{"formula": "NbMo3S4Se4", "sg": "P-6m2", "case": "I substituting for Se (next to 3 Nb), 1 in 16", "xc": "DFT (LDA)", "density of states within about 0.4 eV of the Fermi level [states/eV per atom]": 0.198}
{"formula": "CuMn5S8", "sg": "I-4m2", "case": "Cd substituting for Mn (4-fold site), 1 in 10", "xc": "DFT-PBEsol", "density of states within about 0.4 eV of the Fermi level [states/eV per atom]": 0.603, "spin polarisation near the Fermi level [%]": -55.05, "net spin moment of the cell [μB]": 13.19, "largest spin moment on one atom [μB]": 3.370}
{"formula": "L10 CoPt", "sg": "P4/mmm", "case": "Hf substituting for Co, 1 in 16", "xc": "DFT-r2SCAN", "density of states within about 0.4 eV of the Fermi level [states/eV per atom]": 0.757, "spin polarisation near the Fermi level [%]": -61.23, "net spin moment of the cell [μB]": 36.01, "largest spin moment on one atom [μB]": 2.235}
{"formula": "CuKF3", "sg": "Pm-3m", "xc": "DFT-HSE06", "density of states within about 0.4 eV of the Fermi level [states/eV per atom]": 0.274}